* TiMo3Al12 (space group Cm, No. 8), tungsten dopant on a molybdenum site (WMo) (site 1 of 3), 1 out of 6: DFT (r2SCAN) (remark: doubtful: the average over energy may be far from the value at the Fermi level itself, and can even change the other way) DOS near EF (about ±0.4 eV) 0.359 states/eV per atom
* Zr6CN (space group P-31c, No. 163): hybrid DFT (HSE06) DOS near EF (about ±0.4 eV) 0.645 states/eV per atom
* Nb3Au2 (space group I4/mmm, No. 139), tin dopant on a gold site (SnAu), 1 out of 10: DFT-PBEsol DOS near EF (about ±0.4 eV) 0.600 states/eV per atom
* IrInO4 (space group P2/c), neutral In-on-Ir antisite, 24-atom cell: AM05 DOS near EF (about ±0.4 eV) 0.582 states/eV per atom
* RuIr (space group I4_1/amd, No. 141), nickel dopant on an iridium site (NiIr), 1 out of 16: DFT (r2SCAN) DOS near EF (about ±0.4 eV) 0.978 states/eV per atom
* Mg3Sc4Cu (space group P4/mmm, No. 123), lithium dopant on a magnesium site (LiMg) (13-fold site), 1 out of 12: r²SCAN+D3(BJ) DOS near EF (about ±0.4 eV) 0.910 states/eV per atom
* Ti3Bi (space group C2, No. 5), neutral bismuth vacancy (VBi), calculated in a cell of 32 atoms: r²SCAN+D3(BJ)-ATM DOS near EF (about ±0.4 eV) 1.029 states/eV per atom
* PdAu (space group Pmma, No. 51), neutral gold vacancy (VAu), calculated in a cell of 32 atoms: DFT (r2SCAN) DOS near EF (about ±0.4 eV) 0.903 states/eV per atom
* ZrPd9Sb2 (space group P4/mmm, No. 123), neutral oxygen interstitial (O_i), calculated in a cell of 24 atoms: LAK DOS near EF (about ±0.4 eV) 0.408 states/eV per atom
* La3Rh7Au2 (space group C2/m, No. 12): DFT-PBEsol DOS near EF (about ±0.4 eV) 0.794 states/eV per atom
* NbSnS3Se (space group P3m1), P substituting for S (site 6 of 6), 1 in 18: optB88-vdW DOS near EF (about ±0.4 eV) 0.351 states/eV per atom
* LaYGe3 (space group C2/c, No. 15), lutetium dopant on an yttrium site (LuY), 1 out of 6: r²SCAN+SOC DOS near EF (about ±0.4 eV) 0.488 states/eV per atom